crystal  symmetry  system  method  remark  result
reactant complex of the gas-phase protolysis Ta((CH3)3CN)(N(CH3)2)3 + H2O2 → Ta((CH3)3CN)(N(CH3)2)2(OOH) + HN(CH3)2  -  singlet spin state  ωB97X-D3(BJ)  -  hydrogen–nitrogen distance for the bond that the reaction forms 1.60 Å; Mayer bond order for the hydrogen–nitrogen bond established in the course of the reaction 0.17
one C atom replacing one Al atom 2.9 Å under the Al-terminated (100) face of NiAl  -  -  rev-vdW-DF2  metastable, as a structure with a displaced host atom lies lower  height h of C above the top atoms of the bare surface -3.50 Å; displacement Δr of C from its nominal lattice site 0.72 Å; nearest C–Ni separation 2.00 Å; nearest C–Al separation 2.30 Å; C Bader charge -0.95 e; max. host atom displacement 0.89 Å
Mn4 cluster adsorbed on clean RuO2(110)  -  minimum-energy piled-up or vertical arrangement  GGA-PBEsol  the slab's magnetism may be an artefact  shortest intracluster Mn–Mn distance 2.30 Å; shortest adsorbate–O(surface) distance 1.78 Å; Σq_Bader over the cluster atoms 2.63 e; net Hirshfeld spin moment of the cluster 4.8 μ_B; E_adh (vs. isolated cluster at its as-adsorbed geometry, positive if bound) 10.79 eV
the reaction SiH3Cl* → SiH2Cl* + H* on Si-terminated CoSi2(111) precovered with 6.3 CH2CHCH2 per nm²  -  1.12 nm² cell  harmonic transition-state theory on RPBE//rev-vdW-DF2  the surface itself rearranges; the layer rearranges into a higher form than its reference, and a lower one may exist; the barrier may be too high, as the path starts above the reactants' lowest state; the search may have missed a lower arrangement of the layer; a lower path may have been missed; DFT didn't follow the whole path  log10 of the reverse rate constant in s⁻¹ at 300 °C, per site at unit coverages -0.2
TiN(100) clean surface  -  reaction AlMe2(OiPr) → AlMe(OiPr)* + Me* (dissociative adsorption), periodic surface cell, 1.16 nm²  transition-state theory on r2SCAN+rVV10  this method missed its lab check on barriers; its electronic state is in doubt  log10[k(100 °C)/s⁻¹], starting from the adsorbed state -13.5; log10[k(200 °C)/s⁻¹], starting from the adsorbed state -7.8; log10[k(300 °C)/s⁻¹], starting from the adsorbed state -4.1; log10[k(400 °C)/s⁻¹], starting from the adsorbed state -1.5
Pd(001) top electrode / P4mm PbTiO3(001) / SrO-terminated SrRuO3(001) bottom electrode stack under short-circuit conditions  -  17 cation planes thick, ending in TiO2, cubic perovskite SrRuO3 and fcc Pd strained to fit the film, abrupt single-domain model, at the top electrode  r2SCAN+rVV10  this method missed its lab check; sensitive to spin; a band edge is near the Fermi level in r2SCAN+rVV10, so carriers may spill into the film; carriers spilled into the film in r2SCAN+rVV10, so barriers and fields reflect a pinned band edge, not the interface; includes any change in the interface's bonding  electron barrier with polarization pointing away from the electrode minus that with it pointing toward the electrode 0.91 eV; screening length λ_eff 0.075 Å
wurtzite GaN  P63mc  Mn on Ga's site next to Sn on Ga's site, charge 0, spin 5/2, about C1 symmetry, nucleus: Ga with 4 N at 1.90 to 1.96 Å, 3.14 Å from the atom with the most spin  HSE06  the isotropic part lacks core polarization  Fermi contact term for ⁶⁹Ga 8.14 MHz; ⁶⁹Ga anisotropic hyperfine parameter b (A∥ = a + 2b) 0.58 MHz
HfCp(NMe2)3 adsorbed on bare C54-TiSi2(001)  -  coverage 0.64 per nm², intact  r2SCAN+rVV10  partly dissociated, with a bond stretched by over 18%; the thin slab distorts; the surface is metastable, as it has a lower form; at best metastable, as a reacted form is lower in r2SCAN+rVV10  E_def(surface) 1.33 eV; ΔE_def of the adsorbate 5.00 eV; interaction energy of the deformed adsorbate and surface -8.48 eV